Calculated properties

We ran r²SCAN+rVV10 on a short-circuited W(110)/Hf0.5Zr0.5O2(001)/W(110) capacitor with a polar Pca2_1 film (8 cation planes thick, ordered alloy, bcc W strained to fit the film, abrupt single-domain model, polarization counted from cubic fluorite, with Mo in place of the metal of the electrode's first plane at its top interface, polarized toward the top interface, at the interface that the polarization points toward) (remark: not checked against measurements; the film reconstructed here) and found that its film–electrode spacing, measured from the outermost cations to the first electrode plane is 2.56 angstrom, its buckling of the first electrode layer is 0.29 angstrom, its areal Bader charge density of the nearer half of the electrode is 0.29 e/nm², its mean O Bader charge (outermost O sites of the film) is -1.27 e and its largest outward offset of the film's O from its terminal cation layer is 0.86 angstrom.
When an O atom (neighbours Ga at 1.88 Å (which has 4 O), Ga at 1.91 Å (4 O), Zn at 2.06 Å (4 O), Zn at 2.40 Å (4 O); 2.29 Å from the defect) at an O vacancy (charge 0; the missing O was bonded to 1 In, 1 Ga and 1 Zn; nearest metals Zn at 2.2 Å, In at 2.2 Å, Ga at 2.6 Å, Zn at 3.2 Å and Zn at 3.3 Å) in a-InGaZnO4 (low density, 5.53 g/cc) (1 eV broadening, energy scale calibrated to ZnO's measured peak) is calculated with r²SCAN with a full core hole (remark: not checked against measurements; a learned potential made the glass; it may ionize in a larger cell), the O K-edge absorption cross section at the 1st of 2 peaks is 1.54 Mb and the O K-edge XAS intensity at the top of peak 2 of 2 (as a cross section) is 0.39 Mb.
We ran RPBE ΔSCF on r²SCAN+rVV10 geometries on a C atom (in C9H15Pt; bonded to 3 H and Pt; one of 3 alike) of the adsorbed product of the step Pt(MeCp)Me3 → C9H15Pt* + H* (Pt(MeCp)Me3 dissociates at a C-H bond of the ring's methyl) on Ru(0001)-(2×2) with 0.25 ML of O in hcp sites (coverage 0.99 per nm²) (remark: not checked against measurements; the product may have lower forms; a charge-transfer final state, so the main line may lie higher) and found that its C 1s BE shift (adsorbate-free surface WF added, ref. C bonded to 3 H and Pt in MeCpPtMe3 gas) is -0.15 eV.
We ran r²SCAN on an O atom (bonded to 1 Ga and 3 Zn; 3.56 Å from the defect) at interstitial H (charge -1; as a hydroxyl; nearest metals Zn at 2.4 Å, Ga at 2.4 Å, Zn at 2.5 Å, Zn at 2.7 Å and Zn at 2.7 Å) in amorphous gallium zinc oxide with an atomic Ga:Zn ratio of 1:5 (remark: not checked against measurements; a learned potential made the glass; metals trap two of the electrons, and in HSE06 such forms are almost never as stable as charge +1; includes a lasting rearrangement of the glass; without the cell's charged background, about 0.2 eV higher per unit of positive charge; with the core hole its sign may differ) and found that its initial-state O 1s binding energy relative to the average for oxygen in the defect-free film is 0.55 eV and its change in the atom's initial-state O 1s binding energy on introducing the defect is 0.35 eV.
When a surface Ni atom (bonded to 4 Si, and to C and Ni of the adsorbate; 0.3 Å above the adsorbate-free surface's top heavy atom) beside intact adsorbed Ni(CO)4 on bare NiSi(010), in the setting Pnma, whose b is the shortest axis (coverage 0.89 per nm²) is calculated with PBEsol ΔSCF on r²SCAN+rVV10 geometries (remark: its lab check passed, but had no case like this; the thin slab distorts; the surface is metastable, as it has a lower form; partly dissociated, with a bond stretched by over 18%; its calibration, in a metal, may not carry over; at best metastable, as a reacted form is lower), the binding energy of the Ni 2p3/2 photoemission line (zero at the Fermi level, calibrated using one measured line) is 853.72 eV.
When the solution-phase oxidation by HO2⁻ of the Si–Si linkage in SiH2(SiH3)–SiH3 (a cluster mimicking silicon, with water as solvent) (no further explicit waters, etchant at 1 mol/L, an alternative to the lowest path found, multistep oxidation) is calculated with DLPNO-CCSD(T)/CBS//B3LYP-D4 plus ωB97M-V/SMD solvation (remark: this method missed its lab check; rough, as a constrained structure stands in for a saddle; with so few waters the barrier may be far off), the activation free energy at 25 °C (largest rise from the reactants or any earlier minimum) is 31.1 kJ/mol.
We ran r²SCAN on PBEsol geometries on randomly placed F atoms on Rh sites in elemental rhodium (Fm-3m, cubic) (12.0 per 100 lattice sites) (remark: the lattice partly rebuilt itself on relaxing) and found that its rough proportion of the projected density of states (PDOS) at the Fermi energy due to rhodium is 98 % and its rough proportion of the projected density of states (PDOS) at the Fermi energy due to fluorine is 2 %.
We ran DD-RSH-CAM on Ir_{Al} in ordered Sc0.125Al0.875N (Cm, monoclinic) (an ordered alloy, on the 2a site with 4 N neighbours at a mean 1.91 Å) (remark: spin-orbit coupling matters here, and is left out; less sure for a partly filled d or f shell; a charge may not be stable; the carriers may be the host's own) and found that its charge-state transition level (2+/3+) referenced to the VBM is 0.12 eV and its charge-state transition level (2+/3+) under the CBM is 5.88 eV.